{"formula": "Cs3Mn2GeCl9", "sg": "Amm2", "case": "transition: Néel", "xc": "r2SCAN+rVV10 fit to orders", "Néel temperature in the mean-field approximation from a fit to the energies of magnetic configurations [K]": 166, "θCW (fit to energies of magnetic configurations) [K]": -197, "spin-wave bandwidth from exchange constants fitted to magnetic orderings [meV]": 18, "magnon velocity from energy mapping [km s⁻¹]": 8.8}
{"formula": "KNb2Cl11", "sg": "P-1", "xc": "r2SCAN+rVV10 with independent particles and HSE06's gap, at 589 nm", "Δn at 589 nm (for hν < direct Eg)": 0.117, "refractive index n at 589 nm (below the direct band gap)": 2.17}
{"formula": "MgAlCrO4", "sg": "Imma", "xc": "r2SCAN+U", "electron band mass [m₀]": 1.63}
{"formula": "CaZn2Al2", "sg": "I4/mmm", "case": "pair: Al Zn", "xc": "PET-MAD, in a cluster expansion on structures that the potential relaxed and DFT didn't", "order–disorder temperature TOD from a cluster expansion (CE) of ML-potential energies [K]": 1550, "antisite concentration at 1000 K from a cluster expansion fitted to a machine-learned potential [%]": 8.5, "E_ord (MLIP-CE) [meV per atom]": 73}